First-principles data

- AlEt3 adsorbed on bare C54-TiSi2(001), undissociated, 0.64 molecules/nm²: rev-vdW-DF2 (remark: not checked against measurements; the thin slab distorts; counts from the monomer, though the vapour can be largely dimers; the surface is metastable, as it has a lower form) electronic adsorption energy ΔE_ads, exothermic negative -2.10 eV
- H2O on Ru(0001) precovered with 1.3 ethylbenzene molecules per nm², 1.59 nm² cell, PhEt: ethylbenzene: RPBE//rev-vdW-DF2 (remark: the same calculation in rev-vdW-DF2 missed its lab check on clean surfaces) adsorbate binding energy (negative = attractive) -0.05 eV
- AlMe3 adsorbed on bare wurtzite ZnO(10-10), undissociated, 0.75 molecules/nm²: RPA@PBEsol//r²SCAN+rVV10 (remark: not checked against measurements; counts from the monomer, though the vapour can be largely dimers; at best metastable, as a reacted form is lower in r2SCAN+rVV10) electronic adsorption energy ΔE_ads, exothermic negative -2.16 eV
- SiMe4 adsorbed on bare Si(100), with buckled dimers (p(2×2)), undissociated, 0.85 molecules/nm²: r²SCAN+rVV10 (remark: this method missed its lab check) electronic adsorption energy ΔE_ads, exothermic negative -0.48 eV
- atomic F adsorbed on bare tetragonal W2N(001), of the β-Mo2N type, surface coverage 0.68 /nm²: r²SCAN+rVV10 (remark: this method missed its lab check; the clean slab may have lower forms; the surface is metastable, as it has a lower form; a bond of the surface opens) electronic adsorption energy ΔE_ads, exothermic negative -5.49 eV, E(adsorbate/surface) − E(surface) − ½E(F2) -4.63 eV
- Ti(OMe)4 adsorbed on bare anatase TiO2(101), undissociated, 0.86 molecules/nm²: r²SCAN+rVV10 (remark: not checked against measurements; counts from the monomer, though the vapour can be largely dimers) electronic adsorption energy ΔE_ads, exothermic negative -2.68 eV
- Pt(MeCp)Me3 adsorbed on hydroxylated monoclinic HfO2(-111), with 2.3 terminal OH, 2.3 bridging OH and 2.3 H2O per nm², undissociated, 0.76 molecules/nm²: r²SCAN+rVV10 (remark: not checked against measurements) electronic adsorption energy ΔE_ads, exothermic negative -0.83 eV
- W(NtBu)2(NMe2)2 adsorbed on β-Si3N4(0001) with 6.0 OH and 6.0 NH per nm², undissociated, 0.67 molecules/nm²: rev-vdW-DF2//r²SCAN+rVV10 (remark: not checked against measurements; the surface is metastable, as it has a lower form) electronic adsorption energy ΔE_ads, exothermic negative -0.88 eV
- Al/Ni-terminated NiAl(110) with adsorbed CH3CH(CH3)NC(CH3)NC(CH3)CH3: rev-vdW-DF2 (remark: this method missed its lab check) adsorbate binding energy (negative = attractive) -1.68 eV, reaction energy to form it from the gases CH4, NH3 and H2 6.21 eV
- HCOOH on W(110): optB88-vdW//rev-vdW-DF2 (remark: the same calculation in rev-vdW-DF2 missed its lab check) adsorbate binding energy (negative = attractive) -1.81 eV, reaction energy to form it from the gases H2O, CH4 and H2 0.09 eV
- SiI4 adsorbed on hydroxylated α-Al2O3(0001), with 15.3 bridging OH per nm², coverage 0.73 per nm², intact: ωB97M-V//r²SCAN+rVV10 (remark: not checked against measurements) electronic adsorption energy ΔE_ads, exothermic negative -0.68 eV
- CH3CH(CH3)NCH2 adspecies on the Si termination of CoSi2(111): RPBE//rev-vdW-DF2 (remark: the same calculation in rev-vdW-DF2 missed its lab check) adsorbate binding energy (negative = attractive) -0.28 eV, reaction energy to form it from the gases CH4, NH3 and H2 4.47 eV